DFT results

r²SCAN run on orthorhombic Mn2Co3Si (Cmmm), neutral V_Co, Co-rich finished: energy of formation = 1.82 eV